Simulation summary

binary-encounter-Bethe (BEB) theory on Hartree-Fock orbitals with an ωB97M-V threshold predicts that gaseous AlH2Ph (name: dihydrido(phenyl)aluminium) (remark: not checked against measurements) has a total electron-impact ionization cross section at the peak of 16.3 Å² and a peak position of the electron-impact ionization cross section of 69 eV.

binary-encounter-Bethe (BEB) theory on Hartree-Fock orbitals with an ωB97M-V threshold gives gaseous GeClBr3 (name: tribromochlorogermane) (remark: not checked against measurements) a total electron-impact ionization cross section at the peak of 16.8 Å² and a peak position of the electron-impact ionization cross section of 65 eV.

binary-encounter-Bethe (BEB) theory on Hartree-Fock orbitals with an ωB97M-V threshold predicts that gaseous B(CH2Ph)Cl2 (name: (benzyl)dichloroborane) (remark: not checked against measurements) has a total electron-impact ionization cross section at the peak of 22.2 Å² and a peak position of the electron-impact ionization cross section of 74 eV.

binary-encounter-Bethe (BEB) theory on Hartree-Fock orbitals with an ωB97M-V threshold gives gaseous HfCp(OMe)3 (name: (cyclopentadienyl)trimethoxohafnium) (remark: not checked against measurements; Hartree-Fock's electronic state may differ from DFT's) a total electron-impact ionization cross section at the peak of 27.0 Å² and a peak position of the electron-impact ionization cross section of 80 eV.

binary-encounter-Bethe (BEB) theory on Hartree-Fock orbitals with an ωB97M-V threshold predicts that gaseous RuCp(allyl) (name: (allyl)(cyclopentadienyl)ruthenium) (remark: not checked against measurements; Hartree-Fock's electronic state may differ from DFT's) has a total electron-impact ionization cross section at the peak of 24.2 Å² and a peak position of the electron-impact ionization cross section of 74 eV.

binary-encounter-Bethe (BEB) theory on Hartree-Fock orbitals with an ωB97M-V threshold predicts that gaseous InMe(OAc) (name: (acetato)(methyl)indium) (remark: not checked against measurements) has a total electron-impact ionization cross section at the peak of 13.6 Å² and a peak position of the electron-impact ionization cross section of 84 eV.

binary-encounter-Bethe (BEB) theory on Hartree-Fock orbitals with an ωB97M-V threshold predicts that gaseous SiMe2Br (name: bromodimethylsilicon) (remark: not checked against measurements) has a total electron-impact ionization cross section at the peak of 13.2 Å² and a peak position of the electron-impact ionization cross section of 65 eV.

binary-encounter-Bethe (BEB) theory on Hartree-Fock orbitals with an ωB97M-V threshold gives gaseous SnH (name: tin monohydride) a total electron-impact ionization cross section at the peak of 5.91 Å².